TiCpCl adsorbed on Al-terminated Al3Ti(110) was studied in rev-vdW-DF2 (remark: this method missed its lab check), where its ΔE_f [Ti(s), CH4(g), HCl(g), H2(g) reference] equals 2.41 eV.
ring-closed C(C(CH2)2)CHCHC(CH3)CHCH adsorbed on ruthenium (10-15) was studied in RPBE//rev-vdW-DF2 (remark: the same calculation in rev-vdW-DF2 missed its lab check), where its formation energy (reference species: CH4(g), H2(g)) equals 10.14 eV.
A neutral vacancy on the Ti sublattice in titanium disilicide (TiSi2) [Fddd] was studied in optB86b-vdW on r2SCAN geometries (remark: not checked against measurements), where its formation energy with μ_Ti = E_bulk(Ti) equals 3.96 eV.
Within HSE06 (relaxed in HSE06), incorporated water (one molecule, as H2O or two hydroxyls) in InGaZnO4 glass cooled at 3 K ps⁻¹ (at a site beside a void where it rests at charge 0 as a whole molecule, with O bonded to Zn at 2.08 Å, Fermi level at the conduction band minimum, against water vapour) (remark: a learned potential made the glass; not checked against measurements, and a related check on crystals missed; without dispersion; one site in one model) is found to have an E_form, charge state 0 of -0.12 eV.
CH3C(CH)OH adsorbed on the Ir(111) surface was studied in RPBE//rev-vdW-DF2 (remark: the same calculation in rev-vdW-DF2 missed its lab check; some starts fell apart, so it may be short-lived), where its E_form (ref. CH4(g), H2O(g), H2(g)) equals 3.77 eV.
Within DD-PBE0, interstitial O in amorphous In2O3 (at a site where it rests at charge 0 as a peroxide ion, with O bonded to In at 2.22 Å, In at 2.28 Å, In at 2.34 Å, and O bonded to In at 2.15 Å, In at 2.51 Å, Fermi level at the conduction band minimum, against ½O2) (remark: a learned potential made the glass; not checked against measurements, and a related check on crystals missed; a single hole may be bound too weakly; one site in one model) is found to have an E_form, charge state -1 of 0.01 eV.
Within RPBE//rev-vdW-DF2, CH3NC(CH3)NC adsorbed on the Rh(111) surface (remark: the same calculation in rev-vdW-DF2 missed its lab check) is found to have an E_form (ref. CH4(g), NH3(g), H2(g)) of 5.82 eV.
Within r2SCAN+rVV10//rev-vdW-DF2, OH adsorbed on the Mo(110) surface (remark: the same calculation in rev-vdW-DF2 missed its lab check) is found to have a formation energy (reference species: H2O(g), H2(g)) of -1.56 eV.
Within rev-vdW-DF2, SiH3 adsorbed on Si-terminated CoSi2(111) (remark: this method missed its lab check) is found to have a formation energy (reference species: SiH4(g), H2(g)) of -0.88 eV.
Within r2SCAN+rVV10//rev-vdW-DF2, CH3C(CH)O adsorbed on TiN(100) exposing both N and Ti atoms (remark: the same calculation in rev-vdW-DF2 missed its lab check) is found to have an E_form (ref. CH4(g), H2O(g), H2(g)) of 2.63 eV.
F on O's site in amorphous In-Ga oxide (In:Ga = 1:2) (at an O site originally bonded to Ga at 1.93 Å, Ga at 1.95 Å, Ga at 1.97 Å, In at 2.15 Å, Fermi level at the conduction band minimum, against ½F2 and ½O2) was studied in HSE06 (relaxed in HSE06) (remark: a learned potential made the glass; not checked against measurements; one site in one model; may include the glass's own relaxation; the ion has left its site, so it's more like an interstitial near a neutral vacancy), where its E_form, charge state -1 equals 0.34 eV.
Within r2SCAN, a-InGaZnO (In:Ga:Zn = 2:1:2) with one O atom replaced by N (O site with Ga, Zn and In neighbors at 1.80, 1.96 and 2.10 Å in the pristine host, Fermi level at the CBM, relative to ½N2 and ½O2) (remark: a learned potential made the glass; not checked against measurements, and a related check on crystals missed; a single hole may be bound too weakly; one site in one model) is found to have an E_form, charge state 0 of 4.62 eV.
Within r2SCAN, a substitutional nitrogen impurity (N_O) in an amorphous oxide of In and Ga in the atomic ratio 2:1 (for E_F at the conduction band minimum and ½N2 and ½O2 reservoirs, at the oxygen site formerly bound to gallium at 1.86 and 1.94 Å and indium at 2.26 Å) (remark: a learned potential made the glass; not checked against measurements, and a related check on crystals missed; a single hole may be bound too weakly; one site in one model) is found to have an E_form, charge state 0 of 4.67 eV.
Within RPBE//rev-vdW-DF2, SiBr2I/t-MoSi2(112) (Si-terminated) (remark: the same calculation in rev-vdW-DF2 missed its lab check) is found to have a formation energy relative to HBr(g), SiH4(g), HI(g) and H2(g) of -2.53 eV.
cyclo-[CCCCHCH] on Al-terminated RuAl(100) was studied in optB88-vdW//rev-vdW-DF2 (remark: the same calculation in rev-vdW-DF2 missed its lab check), where its formation energy (reference species: CH4(g), H2(g)) equals 6.93 eV.
interstitial molecular O2 in amorphous indium gallium oxide (In:Ga = 3:1) (at the edge of a void, where it stays an S = 1 O2 molecule at net charge 0, neither O attached to a metal, electron chemical potential at the CBM, O2 gas reservoir) was studied in HSE06 (relaxed in HSE06) (remark: a learned potential made the glass; not checked against measurements, and a related check on crystals missed; without dispersion; one site in one model), where its E_form, charge state -1 equals 0.99 eV and its E_form, charge state -2 equals 0.65 eV.